DFT results

## reaction Si3H8* + Cl* → SiH3SiH2SiH2* + HCl* on Si-terminated C54-TiSi2(111) precovered with 10.3 Cl per nm², 1.36 nm² surface supercell
r2SCAN+rVV10//rev-vdW-DF2 results
remark: the same calculation in rev-vdW-DF2 missed its lab check on clean surfaces' barriers; the surface itself rearranges; the layer rearranges into a lower form than its reference; an adsorbed state may be short-lived; the layer has a lower arrangement that the search missed; the barrier may be too high, as the path starts above the reactants' lowest state; may include a further rebuilding of the surface
reverse activation barrier from the separately adsorbed products: 2.46 eV

## surface reaction H2(ads) → 2 H(ads) on H-precovered tetragonal MoSi2(112) (Si termination, 9.7 H/nm²), 1.24 nm² surface supercell
optB88-vdW//rev-vdW-DF2 results
remark: the same calculation in rev-vdW-DF2 missed its lab check on clean surfaces' barriers; the surface itself rearranges; the barrier may be too high, as the path starts above the reactants' lowest state; the layer rearranges into a higher form than its reference, and a lower one may exist; DFT didn't follow the whole path
reverse activation barrier from the separately adsorbed products: 1.21 eV